H/O/TiN(111) with a full O layer on the next-layer N sites and an H:O ratio of 1:3, H sitting on O, reaction O-H* + Ru(C6H6)(chd) → O-Ru(chd)(C6H6·H)* (Ru(C6H6)(chd) = (benzene)(1,3-cyclohexadiene)ruthenium), in-plane cell area 0.93 nm²
functional: RPBE//r²SCAN+rVV10
remark: r2SCAN+rVV10 missed its lab check on barriers
activation barrier (from the adsorbed state): 2.49 eV
transition-state energy (relative to the separated reactants): 2.68 eV

amorphous HfO2 surface with 6.7 OH per nm², after Ru(cymene)(chd) adsorption via H transfer from O-H* to chd, giving O-Ru(cymene)(chd·H)*, reaction Ru(cymene)(chd·H)* + H2 → RuH(cymene)(chd·H)* + H* (with that H on an atom that held the fragment), in-plane cell area 1.19 nm²
functional: optB88-vdW//r²SCAN+rVV10
remark: not checked against measurements; a lower path may exist; one patch of a glass that a learned potential made
activation barrier (from the adsorbed state): 1.64 eV
transition-state energy (relative to the separated reactants): 1.49 eV